compound, case, theory, remark, initial-state In 1s core-level binding energy shift relative to the In average in the defect-free film [eV], initial-state ΔBE(In 1s) vs. the same atom without the defect [eV]
a-InGaZnO4 cooled at a rate of 3 × 10¹² K/s, "In atom (bonded to 5 O; 3.51 Å from the defect) at interstitial H (charge -1; as H on metal; nearest metals Zn at 1.6 Å, Zn at 1.7 Å, Ga at 2.7 Å, In at 2.9 Å and In at 3.3 Å)", DFT (r2SCAN), "not checked against measurements; a learned potential made the glass; usually not the lowest form at this charge; without the cell's charged background, about 0.2 eV higher per unit of positive charge; with the core hole its sign may differ", -0.31, -0.07